{"formula": "InGaZnO₄ in the amorphous state", "case": "O atom (bonded to 2 In and 2 Ga at 1.82 to 2.61 Å), quenched sample no. 7, free of defects", "xc": "LAK on r²SCAN geometries", "remark": "such values missed their lab check; a learned potential made the glass", "C_Q (e²qQ/h) of ¹⁷O [MHz]": 3.11}
{"formula": "non-crystalline Ga-Zn oxide of metal composition Ga:Zn = 2:1", "case": "O atom (bonded to 2 Ga and 1 Zn; 2.73 Å from the defect) at an O vacancy holding one H (charge +1; as H on metal; the missing O was bonded to 3 Ga; nearest metals Ga at 1.9 Å, Ga at 2.4 Å, Ga at 2.6 Å, Ga at 3.0 Å and Zn at 3.3 Å)", "xc": "r2SCAN", "remark": "such values missed their lab check; a learned potential made the glass; includes a lasting rearrangement of the glass", "C_Q (e²qQ/h) of ¹⁷O [MHz]": 5.63, "EFG tensor asymmetry": 0.88}
{"formula": "amorphous In-Ga-Zn oxide (In:Ga:Zn = 4:2:3)", "case": "O atom (neighbours In at 2.16 Å (which has 5 O), In at 2.27 Å (5 O), In at 2.29 Å (6 O), In at 2.38 Å (6 O); 2.02 Å from the defect) at an O vacancy (charge +2; the missing O was bonded to 3 In and 1 Ga; nearest metals In at 2.0 Å, In at 2.4 Å, In at 2.7 Å, Ga at 2.9 Å and In at 3.2 Å)", "xc": "r2SCAN", "remark": "such values missed their lab check; a learned potential made the glass", "C_Q (e²qQ/h) of ¹⁷O [MHz]": 1.47, "EFG tensor asymmetry": 0.12}
{"formula": "non-crystalline In-Zn oxide of metal composition In:Zn = 1:3", "case": "O atom (bonded to 4 Zn; 3.18 Å from the defect) at interstitial H (charge -1; as a hydroxyl; nearest metals In at 2.4 Å, Zn at 2.5 Å, Zn at 2.6 Å, Zn at 2.8 Å and Zn at 2.9 Å)", "xc": "LAK on r²SCAN geometries", "remark": "such values missed their lab check; a learned potential made the glass; it may ionize in a larger cell; metals trap two of the electrons, and in HSE06 such forms are almost never as stable as charge +1; includes a lasting rearrangement of the glass", "C_Q (e²qQ/h) of ¹⁷O [MHz]": -2.05}
{"formula": "a-InGaZnO (In:Ga:Zn = 1:1:2)", "case": "O atom (bonded to 1 Ga and 3 Zn; 3.40 Å from the defect) at an O vacancy (charge 0; the missing O was bonded to 1 In and 2 Zn; nearest metals In at 1.8 Å, Zn at 1.8 Å, Zn at 2.2 Å, Zn at 2.8 Å and In at 3.4 Å)", "xc": "HSE06 on r²SCAN geometries", "remark": "such values missed their lab check; a learned potential made the glass", "C_Q (e²qQ/h) of ¹⁷O [MHz]": 3.25}
{"formula": "Ga₂O₃ in the amorphous state", "case": "O atom (bonded to 3 Ga; 3.17 Å from the defect) at interstitial H (charge +1; as a hydroxyl; nearest metals Ga at 2.3 Å, Ga at 2.3 Å, Ga at 2.8 Å, Ga at 2.8 Å and Ga at 3.2 Å)", "xc": "r2SCAN", "remark": "such values missed their lab check; a learned potential made the glass", "C_Q (e²qQ/h) of ¹⁷O [MHz]": 5.65, "EFG tensor asymmetry": 0.21}
{"formula": "a-InGaZnO (In:Ga:Zn = 1:3:2)", "case": "O atom (bonded to 1 Ga and 2 Zn at 1.81 to 1.94 Å), quenched sample no. 3, free of defects", "xc": "r2SCAN", "remark": "such values missed their lab check; a learned potential made the glass", "C_Q (e²qQ/h) of ¹⁷O [MHz]": 5.02, "EFG tensor asymmetry": 0.76}